First-principles data

[Cd(OH)₂(H₂O)₃] in aqueous solution, spin singlet, distorted square-pyramidal coordination by B3LYP-D4/C-PCM with no outer waters -> harmonic wavenumber of the highest-frequency mode 3837 cm-1
aqueous-phase HCO₃⁻, singlet, protonated at O; ligand, in any protonation state: carbonate by B3LYP-D4/C-PCM with no outer waters -> harmonic wavenumber of the highest-frequency mode 3760 cm-1
aqueous [Hf(SO₄)(H₂O)₇]²⁺ ion, square antiprismatic, singlet, ligand bound by 1 sulfuryl O; ligand, in any protonation state: sulfate by B3LYP-D4/C-PCM with no outer waters -> harmonic wavenumber of the highest-frequency mode 3814 cm-1
[Ni(CH₂N₅)(OH)(H₂O)₄] in aqueous solution, octahedral, triplet, ligand bound by 1 ring N; ligand, in any protonation state: 5-aminotetrazolate by B3LYP-D4/C-PCM with no outer waters -> harmonic wavenumber of the highest-frequency mode 3826 cm-1
aqueous [Ru(CH₃N₅)(OH)(H₂O)₄]²⁺ ion, octahedral, doublet, ligand bound by 1 ring N, protonated at ring N; ligand, in any protonation state: 5-aminotetrazolate by B3LYP-D4/C-PCM with no outer waters -> harmonic wavenumber of the highest-frequency mode 3804 cm-1
[Ag(NH₃)(OH)] in aqueous solution, linearly coordinated, singlet spin state by B3LYP-D4/C-PCM with no outer waters -> harmonic wavenumber of the highest-frequency mode 3800 cm-1
aqueous species TaOF₂(OH)₃²⁻, singlet state, octahedral geometry by B3LYP-D4/C-PCM with no outer waters -> harmonic wavenumber of the highest-frequency mode 3819 cm-1
aqueous [Al(C6H13NO4)(OH)(H2O)4]²⁺, octahedral, singlet, ligand bound by 1 carboxyl O, protonated at alcohol O ×2 and amine N; ligand, in any protonation state: bicinate by B3LYP-D4/C-PCM with no outer waters -> harmonic wavenumber of the highest-frequency mode 3814 cm-1